cristobalite-like GeSe2 (I-42d), interstitial Li, with the pure elements as reservoirs | r2SCAN+rVV10 with HSE06 band edges (remark: a lower state may be missing; not checked against measurements) | defect formation energy at mid-gap -1.77 eV | most stable charge state with the Fermi level at midgap 1 e
Zr substituting for Al at the Σ3 (111)[1-10] symmetric tilt grain boundary in RhAl with the CsCl structure, solute coverage of one atom per 0.61 nm² | r2SCAN (remark: not checked against measurements) | impurity segregation energy at the most favourable site with respect to a substitutional lattice site in bulk RhAl (negative = exothermic) -0.31 eV